Relaxed structures from a DFT study of these cases, among others:
- the reaction HCl(g) → HCl(surface, split or whole) on a rearranged form of amorphous Ta2O5 with OH, after adsorbing 0.8 HCl per nm²
- the removal of one surface atom as H2O(g) on a rearranged form of amorphous Ta2O5 with OH, after adsorbing 0.8 HCl per nm²
- the reaction HCl(g) → HCl(surface, split or whole) on a rearranged form of amorphous Ta2O5 with OH, after adsorbing 1.6 HCl per nm²
- the removal of one surface atom as H2O(g) on a rearranged form of amorphous Ta2O5 with OH, after adsorbing 1.6 HCl per nm²
- the reaction HCl(g) → HCl(surface, split or whole) on a rearranged form of amorphous Ta2O5 with OH, after adsorbing 3.1 HCl per nm²
- the removal of one surface atom as H2O(g) on a rearranged form of amorphous Ta2O5 with OH, after adsorbing 3.1 HCl per nm²
- the reaction HCl(g) → HCl(surface, split or whole) on a rearranged form of amorphous Ta2O5 with OH, after adsorbing 4.7 HCl per nm²
- the removal of one surface atom as H2O(g) on a rearranged form of amorphous Ta2O5 with OH, after adsorbing 4.7 HCl per nm²

They can include metastable forms and reference structures, such as a clean host or a free molecule. Learned potentials proposed many of the starting structures, and made any amorphous part.

The surface at one coverage (Cl8H20O66Ta24), relaxed in r2SCAN+rVV10 with the first 49 atoms held:
118
Lattice="11.1278 0 0 -0.443 11.4116 0 0 0 32" pbc="T T F"
H 3.724 9.519 2
H 2.882 7.387 2.176
O 2.842 9.295 2.318
O 2.924 6.495 2.567
H 0.595 9.244 2.573
H 1.854 0.684 3.546
O 0.745 9.534 3.479
H 6.773 5.905 3.679
O 9.882 7.999 3.74
O 7.698 6.181 3.752
O 4.599 10.291 3.785
O 2.536 0.328 4.125
O 4.84 5.154 4.054
Ta 2.679 9.712 4.248
Ta 3.183 6.081 4.387
O 7.596 0.341 4.471
O 9.711 10.951 4.577
H 5.228 4.593 4.747
O 1.61 5.16 4.701
O 10.525 2.332 4.774
O 10.202 5.142 4.752
Ta 9.133 6.652 4.841
O 3.209 7.957 4.753
Ta 5.841 0.005 5.033
O 1.934 2.64 4.963
Ta 10.502 9.309 5.037
O 4.866 1.625 5.154
Ta 9.224 1.087 5.33
Ta 0.371 3.85 5.551
O 7.918 2.576 5.663
O 1.227 9.525 5.707
Ta 3.028 1.444 5.814
O 8.508 8.423 5.819
O 3.427 10.754 5.916
O -0.254 7.551 6.128
O 3.652 5.793 6.381
O 8.093 5.995 6.474
O 5.946 4.169 6.618
O 5.814 10.594 6.649
Ta 7.89 4.029 6.814
O 9.86 3.814 6.904
O 9.649 0.663 7.041
O 5.704 8.032 6.97
O 10.435 9.963 7.014
O 1.763 1.004 7.234
O 3.557 2.826 7.165
O 1.224 3.877 7.188
Ta 7.494 7.897 7.373
O 2.809 8.551 7.393
Ta 4.337 4.605 7.527
Ta 0.884 8.517 7.502
Ta 4.374 9.581 7.636
Ta 0.185 0.04 8.228
O 1.07 6.836 8.444
O -0.058 2.08 8.546
O 7.794 9.348 8.514
O 7.984 3.579 8.585
O 3.644 11.037 8.644
Ta 1.92 2.693 8.685
O 0.891 9.914 8.785
O 2.916 4.488 8.928
O 5.267 5.459 8.902
O 7.543 6.695 8.916
Ta 9.964 3.587 9.095
O 9.988 5.431 9.416
O 4.912 8.917 9.371
O 1.662 0.871 9.626
O 9.852 8.136 9.587
O 9.615 11.218 9.561
O 3.532 2.217 9.91
O 0.812 3.871 9.861
Ta 1.687 5.788 9.901
H 4.222 2.815 10.232
O 3.083 7.004 10.201
Ta 8.656 9.72 10.232
Ta 6.544 5.764 10.264
Ta 3.339 0.126 10.375
O 9.243 3.019 10.712
O 6.367 3.919 10.842
Ta 9.726 6.763 10.853
O 2.864 9.737 10.913
Ta 4.158 8.328 11.028
O 7.282 10.677 11.027
O 5.083 0.407 11.157
O 0.45 6.482 11.152
O 8.253 5.453 11.301
O 5.548 6.901 11.296
O 8.099 8.054 11.3
O 2.644 4.908 11.638
Cl 10.401 9.836 11.904
Ta 7.844 3.487 12.02
O 7.277 1.726 12.238
H 3.029 5.6 12.209
H 7.685 8.005 12.2
H 2.105 4.313 12.301
O 5.308 9.429 12.314
Ta 6.48 0.009 12.371
Cl 2.342 0.65 12.548
H 5.754 8.835 12.978
H 1.73 2.606 13.181
Cl 3.159 7.569 13.184
O 1.503 3.536 13.354
H 0.531 3.571 13.386
Cl 9.826 6.801 13.353
O 6.778 7.716 13.65
Cl 9.54 3.346 13.69
H 6.612 6.76 13.738
Cl 6.526 4.483 13.77
H 0.664 0.056 13.986
Cl 7.699 10.631 14.001
H 0.007 8.098 14.123
H 1.502 8.61 14.13
Cl 5.191 0.507 14.235
H 7.347 7.979 14.382
H 9.957 10.977 14.448
O 0.646 8.7 14.603
H 0.253 9.744 14.617
O -0.227 10.979 14.699
